Simulation summary

At the DFT-r2SCAN level, an O atom (bonded to 1 Ga and 2 Zn; 3.97 Å from the defect) at an O vacancy (charge 0; the missing O was bonded to 1 In, 1 Ga and 2 Zn; nearest metals Zn at 1.8 Å, Ga at 1.9 Å, In at 2.0 Å, Zn at 2.5 Å and Zn at 3.7 Å) in a-InGaZnO4 (cooling rate 270 K/ps) (remark: not checked against measurements; a learned potential made the glass; with the core hole its sign may differ) shows a ΔEB(O 1s, initial state) with respect to the pristine-film O average of -0.12 eV and an initial-state ΔBE(O 1s) vs. the same atom without the defect of -0.05 eV.